Computed values

Formula; Space group; System; Theory; Remark; Formation energy E_f [eV]
tetragonal Ir4LaSrGe4; P4/mmm; neutral Ir antisite on the Ge site (IrGe) (site 1 of 2), 30-atom supercell, referenced to the pure elements; r²SCAN+SOC; doubtful: it includes the strain energy of another functional's geometry; 1.04
orthorhombic CuCsS; Cmcm; neutral S antisite on the Cu site (SCu), 36-atom supercell, referenced to the pure elements; PBEsol; doubtful; 0.49
tetragonal SnY5Te4; I4/m; neutral Y vacancy (VY) (next to 2 Sn and 4 Te), 30-atom supercell, referenced to the pure elements; PBEsol; -; 1.92
IrCo3Ag3Cu; P-4m2; neutral Co vacancy (next to 4 Ag, 4 Co and 4 Cu), 32-atom cell, from the pure elements; SevenNet-l3i5 (machine-learned potential); -; 0.24
monoclinic ThRb2Cl2I4; C2/m; neutral I vacancy (VI), 36-atom supercell, referenced to the pure elements; PBEsol; -; 3.36
hexagonal VMo3S6Se2; P-6m2; neutral interstitial H atom (H_{i}), 36-atom supercell, referenced to the pure elements; SevenNet-l3i5 (machine-learned potential); doubtful: it includes the strain energy of another functional's geometry; 1.34
Ag2MnGeTe4; I-42m; neutral Te-on-Mn antisite, 32-atom cell, from the pure elements; r2SCAN; -; 2.64
cubic GaPdRhMg; F-43m; neutral Rh vacancy (VRh), 32-atom supercell, referenced to the pure elements; r²SCAN+D3(BJ); -; 1.31